Calculated properties

With DFT (r2SCAN), we obtain for sp²-bonded amorphous BN with a single Sc interstitial (defect charge +2, energetically preferred site of each cell, arithmetic mean over cells) (remark: the glass is a bond-switching model; charge or spin leaves the guest in some cells; the guest binds to a flaw of the glass in some cells) a q_Bader(Sc) of 1.86 e and a total spin magnetic moment of 1 μ_B.